Computed values

Calculations on Ru-site Ni (site 4 of 5) in Co7Ru5 (P3m1, trigonal) (20% Ni) with mBEEF yield an electronic density of states near the Fermi level (within about 0.4 eV) of 0.984 states/eV per atom, a spin polarization around the Fermi energy of -29.23 %, a total magnetization of the cell of 12.29 μB and a largest local spin magnetic moment μ_spin of 1.847 μB.